{"compound": "neutral complex [Ge(C₂O₄)₂(H₂O)₂] in water", "system": "octahedral, singlet, ligand bound by 4 carboxyl O; ligand, in any protonation state: oxalate", "method": "ωB97M-V/SMD//B3LYP-D4 with no outer waters", "Ge partial atomic charge (IAO) [e]": 1.76, "mean intrinsic atomic orbital charge per oxalate ligand [e]": -1.18, "mean net charge per inner-sphere water molecule in the intrinsic atomic orbital basis [e]": 0.30, "IAO charge on the most positive H [e]": 0.468}
{"compound": "LaScO₃ crystallized in a perovskite lattice", "system": "(001) film at -1% biaxial strain, space group P21/m", "method": "r2SCAN+rVV10", "remark": "not checked against measurements", "mean La–X distance (X = bonded atom) [angstrom]": 2.512, "d_min of La bonds [angstrom]": 2.369, "effective number of nearest neighbors around La": 6.7, "largest lanthanum shift from the ideal position [angstrom]": 0.26, "mean Sc–X distance (X = bonded atom) [angstrom]": 2.089, "d_min of Sc bonds [angstrom]": 2.072}